{"formula": "ordered Ba0.5Sr0.5Si2", "sg": "P2/m, No. 10", "case": "neutral silicon vacancy defect (Vac_Si) (site 1 of 2), 24-atom cell", "xc": "GGA-PBEsol", "average DOS within approximately ±0.4 eV of the Fermi level [states/eV per atom]": 0.382}
{"formula": "ordered Mg0.5Zn0.5O", "sg": "Ama2, No. 40", "case": "substitutional indium on the zinc site (In_Zn) (site 1 of 2), 1 in 8", "xc": "PET-OMAD-S (machine-learned potential)", "energy of substitution [eV]": 1.14}
{"formula": "AlSc2YN4", "sg": "R3m, No. 160", "case": "(11-20) face, 7.9 Å film", "xc": "GGA-PBE", "electron affinity χ [eV]": 2.52}
{"formula": "Al2InSc2N5", "sg": "R3m, No. 160", "case": "substitutional lead on the indium site (Pb_In), 1 in 4", "xc": "PET-OMAD-S (machine-learned potential)", "energy of substitution [eV]": 2.47}
{"formula": "In3P2As", "sg": "P3m1, No. 156", "case": "(11-20) face, 8.3 Å film", "xc": "PET-OMat-S (machine-learned potential)", "surface energy γ [J/m2]": 0.51}
{"formula": "ordered Mg0.375Zn0.625O", "sg": "P3m1, No. 156", "case": "substitutional gallium on the zinc site (Ga_Zn) (site 5 of 5), 1 in 15", "xc": "GGA-PBEsol", "energy of substitution [eV]": -0.10}
{"formula": "CaHF", "sg": "F-43m, No. 216", "case": "(110) face, 9.5 Å film", "xc": "GGA-PBE", "ionization energy [eV]": 4.79}
{"formula": "SnGe", "sg": "P63mc", "case": "(10-10) surface, 3.7 Å film, hydrogen-capped", "xc": "LDA", "ionization energy [eV]": 4.94}
{"formula": "δ-WN", "sg": "P-6m2, No. 187", "case": "neutral boron interstitial (B_i), 36-atom cell", "xc": "GGA-PBEsol", "largest displacement magnitude among host-lattice atoms [Å]": 0.783}
{"formula": "CuLaSb2", "sg": "P4/nmm, No. 129", "case": "(100) face, 8.7 Å film", "xc": "PBE+D3", "remark": "doubtful: it includes the strain energy of another functional's geometry", "surface energy γ [J/m2]": 1.10}
{"formula": "Te", "case": "(10-11) slab, about 10 Å thick, with S for the outermost Te", "xc": "HSE06+D3(BJ)", "electron affinity χ [eV]": 5.08}
{"formula": "Ge2Si", "sg": "P3m1, No. 156", "case": "neutral germanium vacancy defect (Vac_Ge) (site 8 of 8), 36-atom cell, Si-rich", "xc": "RPBE", "remark": "doubtful: it includes the strain energy of another functional's geometry", "E_f [eV]": 2.00}
{"formula": "Hf3S2Se2Te2", "sg": "C2/m, No. 12", "case": "nanosheet, 1 layer", "xc": "rev-vdW-DF2", "remark": "doubtful", "average DOS within approximately ±0.2 eV of the Fermi level [states/eV per atom]": 0.148}
{"formula": "zinc-blende ZnSe", "sg": "F-43m, No. 216", "case": "neutral selenium vacancy defect (Vac_Se), 32-atom cell, Se-rich", "xc": "PET-OMat-S (machine-learned potential)", "E_f [eV]": 3.41}
{"formula": "zinc-blende GaP", "case": "(110) face, 9.7 Å film", "experimental value": "surface energy = 1.9 J/m² (zinc-blende, (110) face)", "xc": "rSCAN", "remark": "doubtful: it includes the strain energy of another functional's geometry", "surface energy γ [J/m2]": 0.91}
{"formula": "α-Li3N", "case": "(10-10) face, 12.5 Å film", "xc": "GGA-PBEsol", "⟨dNN⟩ [Å]": 2.005, "extent of the slab's atomic coordinates along the surface normal [Å]": 11.50, "smallest interatomic separation [Å]": 1.925}
{"formula": "AgAl", "sg": "P-6m2", "case": "under -0.8% of biaxial strain in the (0001) plane", "xc": "PBE+D4", "average DOS within approximately ±0.4 eV of the Fermi level [states/eV per atom]": 0.256}
{"formula": "orthorhombic BaH2", "case": "(001) face, 7.8 Å film", "xc": "GGA-PBEsol", "theoretical direct gap Eg,dir [eV]": 2.677}
{"formula": "CoNiS2", "sg": "P-3m1, No. 164", "case": "(10-10) face, 8.7 Å film", "xc": "LDA", "work function Φ [eV]": 5.55}
{"formula": "Cu3Ni", "sg": "Fm-3m, No. 225", "case": "substitutional manganese on the nickel site (Mn_Ni), 1 in 8", "xc": "GGA-PBE", "a-axis lattice constant [Å]": 5.734, "average of the 8 shortest interatomic distances from the doping site [Å]": 2.518, "relative variation of the volume per atom [%]": 1.040}
{"formula": "InScZnO4", "sg": "R3m", "xc": "SevenNet-l3i5 (machine-learned potential)", "cell volume per atom [Å3/atom]": 13.1}
{"formula": "W", "sg": "Im-3m, No. 229", "case": "(111) face, 5.5 Å film", "experimental value": "work function = 4.39 eV (bcc, single crystal, (111) face)", "xc": "LDA", "work function Φ [eV]": 4.47}
{"formula": "IrNiSi2", "sg": "Pmn21, No. 31", "case": "substitutional copper on the iridium site (Cu_Ir), 12.5% Cu", "xc": "r²SCAN", "average DOS within approximately ±0.4 eV of the Fermi level [states/eV per atom]": 0.204}
{"formula": "GaScGeSiO7", "sg": "P1, No. 1", "xc": "GGA-PBEsol", "incompressibility [GPa]": 148}
{"formula": "Zr2HfCN2", "sg": "Imm2, No. 44", "case": "(010) face, 6.9 Å film", "xc": "LDA", "work function Φ [eV]": 2.83}
{"formula": "ordered CsBr0.5I0.5", "sg": "P4/mmm, No. 123", "xc": "r²SCAN", "theoretical E_gap [eV]": 4.61}
{"formula": "VTiHfN3", "sg": "P3m1, No. 156", "case": "neutral titanium vacancy defect (Va_Ti), 24-atom cell", "xc": "optB88-vdW", "average DOS within approximately ±0.4 eV of the Fermi level [states/eV per atom]": 0.416}
{"formula": "1T-CrTe2", "case": "nanosheet, 1 layer", "xc": "rev-vdW-DF2", "net magnetic moment μ [μB/atom]": 0.81}
{"formula": "TiTaSi2", "sg": "Immm", "case": "(100) surface, 5.4 Å film", "xc": "GGA-PBE", "⟨dNN⟩ [Å]": 2.583, "extent of the slab's atomic coordinates along the surface normal [Å]": 3.709, "smallest interatomic separation [Å]": 2.549}
{"formula": "GaAlB2N4", "sg": "Cm", "case": "(010) surface, 5.7 Å film", "xc": "GGA-PBE", "electron affinity χ [eV]": 2.86}
{"formula": "ordered Si0.5Ge0.4375Sn0.0625", "sg": "Cm, No. 8", "case": "neutral antisite tin on the silicon sublattice (Sn_Si) (site 5 of 8), 48-atom cell", "xc": "HSE", "theoretical largest energy gap near the Fermi level [eV]": 0.742, "theoretical gap between the highest occupied and lowest unoccupied levels [eV]": 0.742}
{"formula": "ZnSiN2", "sg": "P3m1, No. 156", "case": "(11-20) face, 9.1 Å film", "xc": "GGA-PBE", "remark": "doubtful: it includes the strain energy of another functional's geometry", "surface energy γ [J/m2]": 0.86}